At the HSE06 on r2SCAN+rVV10 geometries level, perovskite SrTiO3 with 1 Ba for Sr and 1 Zr for Ti in 8 formula units (one quasi-random cell, stress-free) (remark: not checked against measurements) shows a total energy relative to the perovskite end members (0.875 SrTiO₃ + 0.125 BaZrO₃) of 78.3 meV per formula unit.